According to rev-vdW-DF2, the band of the O-C stretch of CH3 bonded to O (2 modes per cell) at the reacting site after the step O-H* + Si(nPr)(OMe)3 → O-Si(nPr)(OMe)2* + MeOH on α-cristobalite SiO2(101) slab bearing 4.9 single silanols (≡Si-OH) per square nanometer of surface (1.6 nm² surface cell) (remark: not checked against measurements; the product may have lower forms) has an integrated IR absorption intensity per cell, polarised along the surface normal of 220 km/mol.